Relaxed structures from a DFT study of Co on Al's site at the threading edge (a-type) dislocation in AlN (P63mc)

They can include metastable forms and reference structures, such as a clean host or a free molecule. Learned potentials proposed many of the starting structures, and made any amorphous part.

The defect in the dipole's cell (Al339CoN340, charge +2, net moment 2 μB), relaxed in r2SCAN:
680
Lattice="26.4386 0 -0.0002 1.6211 26.9622 -0.0001 0 0 9.9566" pbc="T T T"
Al 21.101 19.193 0.011
Al 26.311 19.259 0.012
Al 23.778 21.787 0.024
N 23.695 18.832 1.498
N 9.006 9.061 1.828
N 18.879 0.225 1.903
N 22.148 0.168 1.903
N 25.427 0.222 1.903
N 2.316 0.379 1.901
N 15.572 0.387 1.901
N 5.652 0.558 1.902
N 8.957 0.65 1.903
N 12.254 0.57 1.902
N 20.542 2.838 1.896
N 23.777 2.829 1.896
N 0.601 2.904 1.898
N 17.292 2.93 1.898
N 3.916 3.063 1.901
N 13.994 3.098 1.901
N 7.282 3.276 1.904
N 10.639 3.3 1.904
N 18.99 5.542 1.892
N 22.173 5.486 1.89
N 25.361 5.508 1.891
N 2.144 5.613 1.898
N 15.781 5.67 1.898
N 5.435 5.82 1.907
N 12.496 5.884 1.908
N 9.008 6.256 1.93
N 20.662 8.204 1.881
N 23.729 8.177 1.88
N 26.791 8.248 1.881
N 17.62 8.321 1.882
N 3.361 8.421 1.88
N 14.636 8.506 1.879
N 6.246 8.708 1.859
N 11.775 8.781 1.854
N 22.213 10.887 1.871
N 25.203 10.912 1.871
N 19.238 10.997 1.874
N 1.719 11.076 1.874
N 16.302 11.191 1.877
N 4.622 11.336 1.873
N 13.399 11.416 1.871
N 7.508 11.61 1.86
N 10.5 11.637 1.859
N 23.704 13.572 1.861
N 20.764 13.655 1.864
N 26.632 13.72 1.866
N 17.858 13.881 1.876
N 3.089 13.991 1.876
N 14.94 14.086 1.875
N 6.011 14.223 1.871
N 9.006 14.316 1.869
N 12.005 14.266 1.87
N 22.264 16.262 1.85
N 25.134 16.316 1.858
N 1.552 16.647 1.877
N 19.412 16.562 1.874
N 16.488 16.765 1.878
N 4.491 16.863 1.877
N 13.528 16.922 1.876
N 7.49 16.98 1.876
N 10.518 16.998 1.875
N 21.063 19.246 1.888
N 26.354 19.299 1.887
N 18.147 19.425 1.877
N 2.858 19.49 1.878
N 5.901 19.617 1.882
N 15.139 19.567 1.882
N 8.987 19.674 1.882
N 12.076 19.656 1.882
N 23.762 21.725 1.945
N 20.274 21.948 1.904
N 27.249 21.991 1.905
N 16.976 22.137 1.899
N 4.114 22.176 1.898
N 7.35 22.29 1.893
N 10.555 22.321 1.892
N 13.754 22.268 1.893
N 22.106 24.471 1.913
N 25.42 24.481 1.913
N 18.771 24.646 1.904
N 2.337 24.667 1.904
N 5.66 24.841 1.899
N 15.464 24.83 1.9
N 8.941 24.946 1.898
N 12.196 24.943 1.898
Al 22.285 18 2.416
Al 25.128 18.062 2.424
Al 18.901 2.036 2.477
Al 22.156 1.98 2.477
Al 25.418 2.03 2.477
Al 2.284 2.176 2.478
Al 15.614 2.189 2.477
Al 5.625 2.358 2.479
Al 12.289 2.377 2.478
Al 8.964 2.462 2.479
Al 20.569 4.638 2.477
Al 23.77 4.628 2.477
Al 0.551 4.7 2.478
Al 17.36 4.729 2.478
Al 3.818 4.85 2.483
Al 14.104 4.889 2.481
Al 7.155 5.052 2.512
Al 10.745 5.093 2.497
Al 19.104 7.338 2.478
Al 22.188 7.28 2.477
Al 25.282 7.301 2.478
Al 1.918 7.404 2.481
Al 16.057 7.464 2.48
Al 4.927 7.587 2.483
Al 13.078 7.647 2.479
Al 7.774 7.887 2.48
Al 10.274 7.93 2.481
Al 20.695 9.993 2.476
Al 23.715 9.962 2.475
Al 26.728 10.037 2.477
Al 17.71 10.119 2.477
Al 3.254 10.219 2.477
Al 14.771 10.31 2.476
Al 6.157 10.495 2.475
Al 11.876 10.559 2.474
Al 9.013 10.765 2.477
Al 22.212 12.658 2.473
Al 25.207 12.683 2.473
Al 19.247 12.781 2.474
Al 1.719 12.863 2.474
Al 16.331 12.992 2.474
Al 4.623 13.129 2.474
Al 13.417 13.207 2.474
Al 7.532 13.366 2.477
Al 10.495 13.392 2.477
Al 23.712 15.314 2.48
Al 20.751 15.416 2.474
Al 26.661 15.485 2.475
Al 17.876 15.678 2.474
Al 3.096 15.784 2.476
Al 14.957 15.881 2.475
Al 6.024 15.999 2.477
Al 12.003 16.043 2.476
Al 9.01 16.088 2.476
Al 1.473 18.437 2.484
Al 19.514 18.352 2.48
Al 4.424 18.648 2.477
Al 16.588 18.559 2.475
Al 13.58 18.708 2.475
Al 7.461 18.762 2.475
Al 10.527 18.78 2.474
Al 21.837 20.952 2.47
Al 25.672 21.014 2.471
Al 18.533 21.189 2.471
Al 2.542 21.256 2.473
Al 15.316 21.349 2.473
Al 5.771 21.398 2.474
Al 12.137 21.441 2.473
Al 8.962 21.459 2.474
Al 23.763 23.599 2.476
Al 20.388 23.749 2.478
Al 27.149 23.786 2.478
Al 17.068 23.93 2.476
Al 4.043 23.964 2.477
Al 7.324 24.079 2.475
Al 10.566 24.112 2.475
Al 13.802 24.06 2.475
Al 22.125 26.305 2.478
Al 25.414 26.313 2.478
Al 2.305 26.468 2.478
Al 18.812 26.453 2.477
Al 5.638 26.638 2.477
Al 15.498 26.631 2.476
Al 8.941 26.746 2.476
Al 12.211 26.744 2.476
N 7.751 7.814 4.343
N 10.295 7.848 4.341
N 9.016 10.732 4.334
N 23.716 15.315 4.348
N 20.748 15.405 4.35
N 22.305 17.994 4.277
N 25.088 18.073 4.288
N 22.157 1.998 4.388
N 18.899 2.055 4.388
N 25.422 2.055 4.387
N 2.29 2.208 4.389
N 15.61 2.214 4.389
N 5.635 2.395 4.394
N 12.283 2.407 4.394
N 8.964 2.491 4.395
N 23.77 4.642 4.38
N 0.551 4.72 4.383
N 17.362 4.744 4.383
N 20.57 4.651 4.38
N 3.823 4.878 4.389
N 14.105 4.911 4.389
N 7.202 5.107 4.399
N 10.726 5.13 4.398
N 19.108 7.336 4.37
N 22.188 7.283 4.37
N 25.28 7.305 4.37
N 1.912 7.401 4.369
N 16.066 7.453 4.369
N 4.913 7.568 4.364
N 13.097 7.621 4.362
N 20.692 9.986 4.363
N 23.717 9.959 4.363
N 26.734 10.029 4.364
N 17.704 10.102 4.365
N 3.264 10.2 4.365
N 14.765 10.285 4.365
N 6.165 10.466 4.357
N 11.872 10.528 4.354
N 22.211 12.653 4.356
N 25.215 12.678 4.357
N 1.734 12.848 4.362
N 19.237 12.765 4.36
N 16.318 12.969 4.365
N 4.639 13.106 4.363
N 13.405 13.183 4.362
N 7.543 13.344 4.353
N 10.489 13.37 4.353
N 26.665 15.48 4.354
N 17.868 15.654 4.364
N 3.105 15.764 4.365
N 14.949 15.861 4.366
N 6.032 15.984 4.363
N 11.997 16.028 4.363
N 9.01 16.076 4.361
N 19.521 18.322 4.36
N 1.456 18.417 4.367
N 16.596 18.546 4.372
N 4.415 18.64 4.372
N 13.583 18.701 4.372
N 7.458 18.76 4.371
N 10.526 18.778 4.371
N 21.92 20.903 4.42
N 25.616 20.998 4.414
N 18.571 21.189 4.4
N 2.514 21.263 4.396
N 5.76 21.41 4.385
N 15.332 21.356 4.387
N 8.96 21.47 4.381
N 12.141 21.45 4.381
N 23.768 23.629 4.398
N 20.4 23.754 4.398
N 27.143 23.804 4.397
N 17.074 23.948 4.391
N 4.039 23.988 4.391
N 7.323 24.102 4.387
N 10.567 24.132 4.385
N 13.804 24.079 4.387
N 22.123 26.323 4.395
N 25.418 26.336 4.394
N 2.308 26.497 4.392
N 18.811 26.474 4.392
N 5.642 26.669 4.391
N 15.496 26.657 4.391
N 8.943 26.773 4.39
N 12.211 26.769 4.39
Al 5.423 5.824 4.946
Al 12.517 5.881 4.941
Al 9.006 6.278 4.868
Al 22.253 16.248 4.949
Al 22.149 0.199 4.968
Al 18.873 0.257 4.967
Al 25.436 0.26 4.967
Al 2.323 0.414 4.966
Al 15.567 0.415 4.966
Al 5.657 0.585 4.964
Al 12.251 0.593 4.964
Al 8.958 0.668 4.963
Al 0.603 2.932 4.964
Al 20.542 2.86 4.964
Al 23.779 2.853 4.964
Al 17.292 2.953 4.963
Al 3.917 3.09 4.963
Al 13.996 3.119 4.961
Al 7.285 3.302 4.957
Al 10.639 3.319 4.956
Al 22.173 5.497 4.961
Al 25.357 5.521 4.961
Al 2.133 5.625 4.959
Al 18.996 5.551 4.96
Al 15.796 5.676 4.957
Al 20.662 8.2 4.962
Al 23.728 8.175 4.962
Al 26.787 8.243 4.964
Al 17.625 8.311 4.963
Al 3.355 8.411 4.965
Al 14.646 8.491 4.964
Al 6.248 8.689 4.96
Al 11.776 8.757 4.958
Al 9.011 9.016 4.956
Al 22.21 10.874 4.963
Al 25.208 10.899 4.964
Al 19.23 10.978 4.963
Al 1.73 11.058 4.965
Al 16.293 11.168 4.963
Al 4.635 11.315 4.963
Al 13.391 11.395 4.963
Al 7.523 11.587 4.964
Al 10.494 11.615 4.963
Al 20.751 13.631 4.965
Al 23.706 13.554 4.966
Al 26.649 13.698 4.966
Al 17.839 13.852 4.962
Al 3.112 13.965 4.964
Al 14.924 14.063 4.964
Al 6.03 14.203 4.965
Al 11.994 14.249 4.964
Al 9.01 14.303 4.963
Al 25.146 16.305 4.95
Al 19.389 16.525 4.966
Al 1.577 16.617 4.969
Al 16.475 16.742 4.967
Al 4.506 16.846 4.968
Al 13.519 16.907 4.967
Al 7.497 16.971 4.967
Al 10.516 16.99 4.966
Al 21.056 19.182 4.951
Al 26.343 19.26 4.96
Al 18.152 19.403 4.978
Al 2.853 19.478 4.979
Al 5.9 19.617 4.971
Al 15.14 19.559 4.971
Al 8.987 19.676 4.968
Al 12.076 19.655 4.968
Al 23.799 21.837 4.999
Al 20.276 21.97 4.997
Al 27.257 22.023 4.989
Al 4.117 22.199 4.973
Al 16.977 22.155 4.973
Al 7.352 22.306 4.968
Al 10.556 22.334 4.967
Al 13.754 22.281 4.968
Al 22.102 24.515 4.973
Al 25.434 24.533 4.973
Al 2.346 24.704 4.972
Al 18.765 24.676 4.972
Al 5.666 24.87 4.968
Al 15.459 24.854 4.968
Al 8.943 24.967 4.966
Al 12.194 24.962 4.966
Al 23.667 18.847 5.067
N 6.247 8.707 6.837
N 11.775 8.781 6.832
N 9.006 9.06 6.806
N 22.213 10.889 6.849
N 25.202 10.914 6.849
N 13.398 11.416 6.849
N 7.508 11.609 6.838
N 10.5 11.637 6.837
N 23.703 13.58 6.839
N 20.763 13.657 6.845
N 26.632 13.724 6.847
N 6.012 14.222 6.849
N 9.006 14.316 6.847
N 12.004 14.266 6.848
N 22.257 16.282 6.817
N 25.137 16.341 6.822
N 21.024 19.211 6.827
N 26.366 19.279 6.839
N 18.878 0.227 6.882
N 22.148 0.171 6.882
N 25.429 0.226 6.882
N 2.316 0.379 6.88
N 15.574 0.385 6.88
N 5.652 0.558 6.88
N 8.957 0.65 6.881
N 12.255 0.57 6.88
N 20.541 2.84 6.875
N 23.777 2.83 6.875
N 0.602 2.906 6.877
N 17.292 2.931 6.877
N 3.916 3.063 6.879
N 13.995 3.097 6.879
N 7.282 3.276 6.883
N 10.639 3.3 6.883
N 18.99 5.542 6.871
N 22.173 5.487 6.868
N 25.362 5.509 6.87
N 2.144 5.614 6.876
N 15.781 5.67 6.877
N 5.435 5.82 6.886
N 12.496 5.883 6.886
N 9.008 6.256 6.908
N 20.662 8.205 6.859
N 23.73 8.178 6.859
N 26.791 8.249 6.859
N 17.62 8.321 6.86
N 3.361 8.422 6.858
N 14.636 8.506 6.857
N 19.238 10.997 6.853
N 1.719 11.078 6.853
N 16.301 11.19 6.855
N 4.622 11.335 6.851
N 17.855 13.878 6.854
N 3.091 13.989 6.854
N 14.939 14.085 6.853
N 1.559 16.643 6.856
N 19.401 16.554 6.854
N 16.484 16.763 6.857
N 4.492 16.862 6.855
N 13.526 16.921 6.855
N 7.49 16.98 6.854
N 10.518 16.998 6.854
N 23.667 19.014 6.853
N 18.133 19.422 6.864
N 2.863 19.488 6.864
N 5.902 19.617 6.862
N 15.134 19.567 6.862
N 8.987 19.674 6.861
N 12.075 19.656 6.861
N 23.784 21.794 6.896
N 20.302 21.929 6.9
N 27.238 21.984 6.895
N 16.982 22.135 6.879
N 4.112 22.175 6.877
N 7.349 22.289 6.872
N 10.555 22.321 6.87
N 13.755 22.268 6.872
N 22.109 24.482 6.892
N 25.424 24.496 6.892
N 18.777 24.64 6.885
N 2.335 24.665 6.884
N 5.659 24.841 6.878
N 15.466 24.829 6.879
N 8.94 24.946 6.876
N 12.196 24.943 6.876
Al 22.213 12.661 7.45
Al 23.712 15.332 7.439
Al 20.756 15.422 7.446
Al 26.651 15.495 7.447
Al 22.283 18.018 7.417
Al 25.1 18.088 7.42
Al 19.509 18.347 7.449
Al 21.932 20.869 7.388
Al 25.624 20.979 7.415
Al 18.548 21.184 7.444
Al 2.534 21.253 7.449
Al 18.901 2.037 7.455
Al 22.156 1.981 7.455
Al 25.419 2.032 7.456
Al 2.284 2.176 7.457
Al 15.614 2.188 7.456
Al 5.625 2.358 7.458
Al 12.289 2.377 7.456
Al 8.964 2.462 7.457
Al 20.569 4.639 7.455
Al 23.77 4.628 7.455
Al 0.551 4.7 7.457
Al 17.36 4.729 7.456
Al 3.818 4.85 7.462
Al 14.105 4.889 7.459
Al 7.155 5.052 7.49
Al 10.745 5.093 7.476
Al 19.104 7.339 7.456
Al 22.188 7.281 7.455
Al 25.282 7.302 7.456
Al 1.918 7.404 7.459
Al 16.057 7.464 7.458
Al 4.927 7.587 7.461
Al 13.078 7.647 7.457
Al 7.774 7.887 7.458
Al 10.274 7.93 7.46
Al 20.695 9.994 7.454
Al 23.715 9.963 7.453
Al 26.727 10.038 7.455
Al 17.71 10.119 7.455
Al 3.253 10.22 7.455
Al 14.771 10.309 7.454
Al 6.157 10.494 7.453
Al 11.876 10.559 7.452
Al 9.013 10.765 7.455
Al 25.205 12.687 7.45
Al 19.247 12.782 7.452
Al 1.718 12.865 7.452
Al 16.33 12.991 7.452
Al 4.623 13.128 7.453
Al 13.416 13.206 7.452
Al 7.532 13.366 7.455
Al 10.495 13.392 7.455
Al 17.872 15.674 7.453
Al 3.097 15.782 7.454
Al 14.954 15.88 7.453
Al 6.025 15.999 7.455
Al 12.002 16.042 7.454
Al 9.01 16.088 7.455
Al 1.466 18.435 7.45
Al 4.425 18.647 7.456
Al 16.582 18.557 7.455
Al 13.578 18.707 7.454
Al 7.462 18.762 7.454
Al 10.526 18.78 7.453
Al 15.319 21.349 7.45
Al 5.77 21.398 7.452
Al 12.137 21.441 7.452
Al 8.962 21.459 7.452
Al 23.767 23.613 7.46
Al 20.402 23.735 7.454
Al 27.142 23.781 7.456
Al 17.072 23.927 7.454
Al 4.041 23.963 7.455
Al 7.324 24.079 7.454
Al 10.566 24.112 7.454
Al 13.803 24.06 7.454
Al 22.124 26.308 7.456
Al 25.416 26.318 7.457
Al 18.815 26.449 7.455
Al 2.304 26.467 7.456
Al 5.638 26.637 7.455
Al 15.499 26.63 7.454
Al 8.941 26.745 7.455
Al 12.212 26.744 7.454
N 19.107 7.335 9.348
N 22.188 7.282 9.348
N 25.281 7.304 9.348
N 1.912 7.4 9.348
N 16.067 7.453 9.347
N 4.913 7.568 9.342
N 13.097 7.621 9.34
N 7.751 7.814 9.321
N 10.295 7.848 9.319
N 20.691 9.984 9.341
N 23.717 9.957 9.341
N 26.736 10.027 9.342
N 17.704 10.103 9.343
N 3.264 10.2 9.343
N 14.765 10.286 9.344
N 6.165 10.466 9.336
N 11.872 10.528 9.333
N 9.016 10.732 9.312
N 22.209 12.647 9.334
N 25.217 12.671 9.334
N 1.735 12.848 9.339
N 19.238 12.767 9.338
N 16.32 12.97 9.344
N 4.639 13.106 9.341
N 13.405 13.183 9.34
N 7.542 13.344 9.332
N 10.49 13.37 9.331
N 23.717 15.292 9.315
N 20.763 15.412 9.327
N 26.654 15.481 9.331
N 17.877 15.657 9.344
N 3.099 15.765 9.345
N 14.953 15.862 9.345
N 6.029 15.985 9.342
N 11.999 16.028 9.341
N 9.01 16.077 9.34
N 22.327 17.967 9.306
N 25.071 18.025 9.315
N 19.569 18.326 9.344
N 1.417 18.415 9.346
N 10.527 18.778 9.349
N 22.157 1.996 9.366
N 18.899 2.054 9.367
N 25.421 2.053 9.366
N 2.289 2.206 9.367
N 15.611 2.213 9.367
N 5.635 2.394 9.372
N 12.283 2.406 9.372
N 8.964 2.491 9.373
N 23.77 4.641 9.359
N 0.551 4.719 9.361
N 17.362 4.743 9.361
N 20.57 4.65 9.359
N 3.823 4.877 9.367
N 14.105 4.911 9.367
N 7.201 5.107 9.377
N 10.726 5.13 9.376
N 16.611 18.544 9.353
N 4.403 18.638 9.352
N 13.587 18.7 9.351
N 7.454 18.759 9.35
N 21.961 20.861 9.377
N 25.586 20.961 9.383
N 18.573 21.186 9.374
N 2.511 21.259 9.373
N 5.758 21.408 9.363
N 12.142 21.45 9.359
N 15.334 21.354 9.364
N 8.959 21.47 9.359
N 23.765 23.602 9.395
N 20.405 23.748 9.375
N 27.137 23.796 9.375
N 17.075 23.946 9.37
N 4.038 23.986 9.369
N 7.323 24.101 9.365
N 10.567 24.131 9.363
N 13.805 24.078 9.365
N 22.125 26.318 9.375
N 25.416 26.33 9.375
N 2.306 26.494 9.37
N 18.813 26.472 9.37
N 5.642 26.668 9.369
N 15.496 26.656 9.369
N 8.943 26.772 9.368
N 12.211 26.769 9.368
Co 23.678 19.087 9.749
Al 9.006 6.278 9.846
Al 22.149 0.197 9.946
Al 18.874 0.255 9.945
Al 25.434 0.256 9.945
Al 2.322 0.412 9.944
Al 15.568 0.414 9.943
Al 5.657 0.585 9.943
Al 12.251 0.593 9.942
Al 8.958 0.668 9.941
Al 0.603 2.931 9.942
Al 20.542 2.859 9.942
Al 23.778 2.852 9.943
Al 17.292 2.952 9.941
Al 3.917 3.089 9.941
Al 13.996 3.118 9.939
Al 7.285 3.302 9.936
Al 10.639 3.319 9.934
Al 22.173 5.496 9.94
Al 25.357 5.52 9.939
Al 2.133 5.624 9.937
Al 18.996 5.55 9.939
Al 15.796 5.676 9.935
Al 5.423 5.824 9.924
Al 12.517 5.881 9.92
Al 20.662 8.199 9.94
Al 23.728 8.173 9.941
Al 26.788 8.242 9.942
Al 17.625 8.312 9.941
Al 3.355 8.41 9.943
Al 14.646 8.491 9.942
Al 6.248 8.689 9.938
Al 11.776 8.757 9.936
Al 9.011 9.016 9.934
Al 22.209 10.871 9.942
Al 25.209 10.895 9.942
Al 19.23 10.979 9.941
Al 1.73 11.058 9.942
Al 16.294 11.169 9.941
Al 4.635 11.316 9.941
Al 13.391 11.395 9.941
Al 7.523 11.587 9.942
Al 10.494 11.615 9.942
Al 23.707 13.539 9.941
Al 20.754 13.632 9.939
Al 26.648 13.695 9.94
Al 17.841 13.853 9.941
Al 3.111 13.965 9.942
Al 14.925 14.063 9.942
Al 6.03 14.203 9.943
Al 11.994 14.249 9.943
Al 9.01 14.303 9.942
Al 19.403 16.526 9.943
Al 1.565 16.614 9.945
Al 16.48 16.741 9.946
Al 4.502 16.844 9.947
Al 13.522 16.907 9.946
Al 7.495 16.971 9.945
Al 10.517 16.99 9.944
Al 18.173 19.401 9.948
Al 5.894 19.615 9.948
Al 15.148 19.558 9.949
Al 8.986 19.676 9.946
Al 12.079 19.654 9.946
Al 20.269 21.964 9.948
Al 4.115 22.196 9.95
Al 16.978 22.152 9.949
Al 7.351 22.305 9.946
Al 10.556 22.334 9.945
Al 13.755 22.28 9.946
Al 2.345 24.701 9.948
Al 18.765 24.674 9.947
Al 5.666 24.869 9.946
Al 15.46 24.853 9.946
Al 8.943 24.966 9.944
Al 12.195 24.961 9.944
Al 22.28 16.221 9.952
Al 25.125 16.271 9.954
Al 2.836 19.474 9.95
Al 27.257 22.015 9.953
Al 22.104 24.507 9.951
Al 25.429 24.522 9.951
